First-principles data

Formula, Symmetry, System, Theory, Remark, CBM effective mass [m_e]
AlCuSiO4, "I2_12_12_1, #24", at a pressure of 3 GPa, TPSS, -, 0.46
ordered Zr0.25Ti0.75O2, "Immm, #71", (001)-plane biaxial strain: +2%, revTPSS, doubtful, 1.04
P2Se5, "Fdd2, #43", -, PBEsol, -, 0.51
ordered WSe0.5Te1.5, "Imm2, #44", -, rev-vdW-DF2, doubtful, 0.46
ordered BaZr0.5Ti0.5O3, "Fm-3m, #225", "+1.5% [110] uniaxial strain, lateral dimensions fixed", PBEsol, doubtful: the result may have an error that comes from the set-up or the analysis, 0.60
h-BN, -, +2% axial strain in the [11-20] direction, rev-vdW-DF2, -, 0.53
Na3F2Cl, "C2/c, #15", -, r2SCAN, -, 0.50
Al2GaAs3, "P3m1, #156", "+1.6% [1-100] uniaxial strain, lateral dimensions fixed", LDA, -, 0.07